We ran HSE06 on MoNb$_{2}$Ru (C2/m, no. 12) and found that its atomic volume is 15.9 Å³ per atom.